{"formula": "Rh₃Te₄", "sg": "C2/m", "xc": "r²SCAN", "colour CIELAB (L*)": 76, "colour CIELAB (a*)": 2, "colour CIELAB (b*)": 4, "colour CIELAB (C*)": 5}
{"formula": "TiCa₃Sr₃S₈", "sg": "R3̄m", "xc": "r2SCAN+rVV10", "quadrupole coupling size (Ca) [MHz]": 1.27, "highest NQR line (Ca) [MHz]": 0.271, "field gradient Vzz (Ti) [×10²¹ V/m²]": 0.37, "field gradient's asymmetry (Ti)": 0.00, "quadrupole coupling size (Ti) [MHz]": 2.22, "highest NQR line (Ti) [MHz]": 0.476}
{"formula": "SnFe₆Y₁₂", "sg": "Im3̄", "xc": "r²SCAN", "electrons per atom (filled shells, Sn 5p)": 3.3, "band centre from the Fermi level (filled shells, Sn 5p) [eV]": -2.19}
{"formula": "RhEuRa₂O₆", "sg": "Fm3̄m", "xc": "r²SCAN", "calculated band gap [eV]": 0.00}
{"formula": "GaHfPt₂", "sg": "P6₃/mmc", "xc": "r²SCAN", "nearest neighbours (Pt–Ga) [Å]": 2.58, "nearest neighbours (Pt–Hf) [Å]": 2.83}
{"formula": "InTi₃H", "sg": "Pm3̄m", "xc": "r²SCAN", "interband ε2 (3 eV)": 13, "interband ε2 (5 eV)": 9.5}
{"formula": "AuPd₂Ca₂", "sg": "Immm", "xc": "r²SCAN", "formation energy [eV per atom]": -0.76}
{"formula": "IrBi₂AgO₈", "sg": "Cmmm", "xc": "r²SCAN", "electrons per atom (filled shells, Ag 4d)": 9.3, "band centre from the Fermi level (filled shells, Ag 4d) [eV]": -3.55, "electrons per atom (filled shells, Bi 6s)": 1.4, "band centre from the Fermi level (filled shells, Bi 6s) [eV]": -9.24, "electrons per atom (filled shells, Bi 6p)": 1.1, "band centre from the Fermi level (filled shells, Bi 6p) [eV]": -5.16}
{"formula": "Nb12Sn3Bi", "sg": "Pmmm", "xc": "r²SCAN", "mean Bader basin volume (Nb) [Å³]": 17.5, "mean Bader basin volume (Sn) [Å³]": 22.2, "mean Bader basin volume (Bi) [Å³]": 24.3}
{"formula": "V₂O₅H", "sg": "C2/m", "xc": "HSE", "sizes of the largest moments within atomic spheres (V) [μB]": 0.79}
{"formula": "C₁₁H₉Br₃Cu₂N₂O₂", "sg": "P1̄", "xc": "r2SCAN+rVV10", "calculated least direct gap [eV]": 1.22}
{"formula": "Sn₂RhLa₂", "sg": "C2/m", "case": "119Sn Mössbauer parameters", "xc": "r²SCAN", "mean isomer shift against CaSnO3 or SnO2 [mm/s]": 1.90}
{"formula": "C₆H₅Cl₃Se", "sg": "P1̄", "xc": "r2SCAN+rVV10", "electron mass (at 2° from a) [m_e]": 0.44, "electron mass (at 2° from b) [m_e]": 9.2, "electron mass (normal to the ab plane) [m_e]": 33}
{"formula": "Al₄IrCo₂", "sg": "R3̄m", "xc": "r²SCAN", "reflectance (450 nm) [%]": 41, "reflectance (550 nm) [%]": 46, "reflectance (633 nm) [%]": 49, "reflectance (650 nm) [%]": 51}
{"formula": "RuOCl₂", "sg": "Immm", "xc": "r2SCAN+rVV10 shifted to the HSE06 gap", "onset of direct absorption at 10 per μm [eV]": 2.10, "efficiency of an ideal solar cell 0.5 μm thick by direct absorption [%]": 20.9}
{"formula": "Rh₇Sb", "sg": "Fm3̄m", "xc": "r²SCAN", "formation energy [eV per atom]": -0.12}
{"formula": "MnZnAsO₆", "sg": "P3̄1c", "xc": "r2SCAN+U", "mean Bader charge (Zn) [e]": 1.47, "mean Bader charge (Mn) [e]": 2.03, "mean Bader charge (As) [e]": 2.89, "mean Bader charge (O) [e]": -1.07}
{"formula": "BiGaRh2S6", "sg": "P21/m", "xc": "r2SCAN shifted to the HSE06 gap", "refractive index at 589 nm (at 7° from c)": 4.01, "refractive index at 589 nm (nearly perpendicular to the bc plane)": 4.31, "refractive index at 589 nm (along b)": 4.61}
{"formula": "Cu₂TeS", "sg": "P4̄m2", "xc": "r²SCAN", "permittivity at 633 nm (ε1)": -6.4, "permittivity at 633 nm (ε2)": 1.9}
{"formula": "Tl₈TeI₃Cl₃", "sg": "R3̄m", "xc": "r2SCAN+rVV10", "energy above hull [meV/atom]": 60, "cohesive energy [eV/atom]": 2.76, "density [g/cm³]": 6.54, "formation energy with spin-orbit coupling [eV/atom]": -0.707}
{"formula": "KRb₅F₆", "sg": "C2/m", "xc": "r²SCAN", "volume [Å³ per atom]": 21.8}
{"formula": "C₁₂H₈BrClN₂O₄", "sg": "P1̄", "xc": "r2SCAN+rVV10", "nearest neighbours (H–O) [Å]": 1.03, "nearest neighbours (C–H) [Å]": 1.08, "nearest neighbours (C–O) [Å]": 1.22, "nearest neighbours (O–N) [Å]": 1.22, "nearest neighbours (C–N) [Å]": 1.32, "nearest neighbours (C–C) [Å]": 1.38}
{"formula": "RbPuO₅As", "sg": "C2/c", "xc": "r2SCAN+U", "mean Bader charge (Rb) [e]": 0.87, "mean Bader charge (Pu) [e]": 2.53, "mean Bader charge (As) [e]": 2.83, "mean Bader charge (O) [e]": -1.25}
{"formula": "Mg2Pd3Si", "sg": "R-3m", "xc": "HSE", "calculated band gap [eV]": 0.00}